## amorphous In-Zn-O with In:Zn = 1:3, O atom (neighbours In at 2.16 Å (which has 5 O), In at 2.21 Å (5 O), In at 2.32 Å (5 O), Zn at 2.48 Å (5 O); 1.65 Å from the defect) at an O vacancy (charge +2; the missing O was bonded to 3 In and 1 Zn; nearest metals In at 2.0 Å, Zn at 2.3 Å, In at 2.4 Å, In at 2.7 Å and In at 3.5 Å)
HSE06 ΔSCF on r2SCAN geometries results
remark: not checked against measurements; a learned potential made the glass; includes a lasting rearrangement of the glass; without the cell's charged background, about 0.2 eV higher per unit of positive charge
O 1s XPS binding energy shift vs. the mean over O atoms in the defect-free film: -0.12 eV

## monoclinic HfO2 (P21/c), Si on Hf's site next to Zr on Hf's site, charge 0, atom: O with 1 Si at 1.70 Å, 1 Zr at 2.37 Å and 2 Hf at 2.43 to 2.77 Å, 1.7 Å from the defect
PBEsol ΔSCF on r2SCAN geometries results
remark: such values missed their lab check
O 1s XPS chemical shift vs. the equivalent site in the defect-free crystal: 0.25 eV
ΔEB(O 1s) relative to the perfect-crystal O site average: 0.49 eV

## (101) surface of α-cristobalite SiO2 with a single-silanol density of 4.9 nm⁻², O atom (in CH3O3Zn; bonded to 2 O) of the adsorbed product of the step O-ZnMe* + O3 → O-Zn(OOOMe)* (earlier: ZnMe2 binds at O-H and loses Me as CH4), surface concentration Γ = 0.61 nm⁻²
PBEsol ΔSCF on r2SCAN+rVV10 geometries results
remark: not checked against measurements; the product may have lower forms; less sure, as electrons probably drifted into a level that the hole pulls down
O 1s core-level shift relative to O bonded to 2 O in gas-phase O3: -6.72 eV

## HfZrO4 (hafnium zirconate) (Pc), Ta–Y defect pair (Ta_Hf–Y_Zr), polar orthorhombic phase, Hf and Zr in alternate (001) planes, charge 0, atom: O with 1 Ta at 1.96 Å, 1 Zr at 2.16 Å and 1 Y at 2.19 Å, 2.0 Å from the defect
HSE06 ΔSCF on r2SCAN geometries results
remark: such values missed their lab check
O 1s XPS chemical shift vs. the equivalent site in the defect-free crystal: 0.09 eV
ΔEB(O 1s) relative to the perfect-crystal O site average: -0.14 eV